TlPbCdBr5 (P21/c) | r2SCAN+rVV10 | density: 5.97 g cm⁻³ | formation energy with respect to competing phases: 69 meV per atom | cohesive energy per atom: 2.75 eV/atom
YAlGeTe (P-3m1) | r2SCAN meta-GGA | volume: 27.2 A^3/atom
AgHf3Ti6S18 (#164), (0001)-oriented surface | r2SCAN meta-GGA | surface energy per unit area: 0.12 J/m²
CaCd(O2)2 (P21/c) | r2SCAN meta-GGA | volume: 12.8 A^3/atom
SrY6TcSi8O28 (P1) | r2SCAN meta-GGA (remark: the magnetic order is undecided) | total magnetic moment per atom: 0.07 μ_B/atom
ZnGa2SiAs4 (#121) | r2SCAN meta-GGA | compression modulus: 75 GPa
Ca3WO6 (P21/c), (001) surface | G0W0@r2SCAN, with the vacuum from r2SCAN (remark: from the mean of two faces 1.0 eV apart; about 1.6 eV less on a face of like energy) | G0W0 ionization potential of the most stable surface: 6.94 eV | one-shot GW electron affinity at the most stable facet: 1.64 eV
SrCoGa6 (P4/mmm), (210) surface, no spin | r2SCAN meta-GGA | WF: 3.72 eV
Ni2As2O7 (#147) | HSE06 hybrid DFT | calculated minimum vertical gap between the valence and conduction bands: 2.86 eV | calculated band gap including spin-orbit coupling: 2.64 eV
Mo2Pd (#12) | r2SCAN meta-GGA | ΔHf: -0.01 eV/atom
IrPd2Al2Pb (#139) | r2SCAN meta-GGA | ΔHf: -0.73 eV/atom
Cd2Sn7Te10 (#164), (0001)-oriented surface | r2SCAN meta-GGA | surface energy per unit area: 0.04 J/m²
Y5Th3O13 (#148) | BEEF-vdW | ΔHf: -3.62 eV/atom
Y3Si4 (Cmcm), (010) surface | r2SCAN+rVV10 | WF: 4.86 eV
NaYPd6B (F-43m) | r2SCAN meta-GGA | shear modulus: 52 GPa | tensile modulus: 138 GPa
MnCoSb2 (#164), (20-21)-oriented surface | r2SCAN meta-GGA | WF: 4.52 eV